At the HSE06 level, Cs2SiH2F4 (C2/m) shows a calculated energy gap of 7.23 eV.

According to r2SCAN+rVV10, Ca at the Cu position (CaCu) in CuCNS (P6_3mc, hexagonal) (1 in 8) has a substitution energy of -0.74 eV.

At the SevenNet-l3i5 (machine-learned potential) level, As at the S position (AsS) (site 1 of 4) in Li2CoGeS4 (Pc, monoclinic) (1 in 16) shows a substitution energy of 1.44 eV.

At the HSE12s level, strontium magnesium silicide (SrMgSi) (Pnma, orthorhombic) shows a calculated energy gap of 0.29 eV.

According to WC, tantalum niobium oxide (TaNbO5) (Pmc2_1, orthorhombic) (remark: doubtful: it includes the strain energy of another functional's geometry) has a formation energy of -2.70 eV per atom.

At the MS-B86bl level, the (100) facet of CaLa2Pt2 intermetallic (P4/mbm, tetragonal) (7.9 Å film) (remark: doubtful: it includes the strain energy of another functional's geometry) shows a surface energy σ of 0.70 J m⁻².

According to r2SCAN+D3(BJ)-ATM, the (100) facet of Sr3Ga4 intermetallic (Immm, orthorhombic) (10.7 Å film) has a surface energy σ of 0.94 J m⁻².

At the GGA-PBEsol level, ScIn2GaAl3N7 (Cm, monoclinic) shows a formation energy of -0.93 eV per atom.